Calculated properties

crystal  space group  system  theory  result
tetragonal AgLaCoAl2  P4/mmm, no. 123  -  PBEsol  elastic constant C33 210.6 GPa; elastic constant C44 11.94 GPa; Poisson's ratio (Hill average) 0.321
hexagonal W4SiC2P  P-6m2, no. 187  lattice fixed to that of Nb4SiC2P  r2SCAN  density of states within about 0.2 eV of the Fermi level 0.518 states/eV per atom
tetragonal HfTi2Ag3  P4/mmm, no. 123  -  HSE06  theoretical band gap 0.0 eV
MgCdZn2S4  I-4  -  mBEEF  electron effective mass 0.23 m_e